Computed values

formula, space group, system, method, remark, surface energy γ [J/m2]
rock-salt PbSe, -, "(001) surface plane, 15.3 Å slab", PW91, -, 0.20
Zn₅S₂SeTe₂, "Imm2, no. 44", "(010) surface plane, 8.2 Å slab", PBE, -, 0.27
L12 MgAg₃, "Pm3̄m, no. 221", "(111) surface plane, 4.7 Å slab", LDA, doubtful: it includes the strain energy of another functional's geometry, 1.07
Al₂NP, "R3m, no. 160", "(112̄0) surface plane, 3.4 Å slab", PET-OMat-S+D3(BJ) (machine-learned potential), -, 0.72
LiC, Immm, "(100) surface, 9.1 Å film", PET-OMAD-S (machine-learned potential), -, 0.55
In3Ga2P5, I-4m2, "(100) surface, 8.2 Å film", PET-OMAD-S (machine-learned potential), -, 0.73
GeSiO₄, "Cmmm, no. 65", "(010) surface plane, 6.1 Å slab", MACE-MPA-0 (machine-learned potential), -, 0.81
PtAu, "P6̄m2, no. 187", "(112̄0) surface plane, 9.7 Å slab", PET-OMAD-S (machine-learned potential), -, 1.57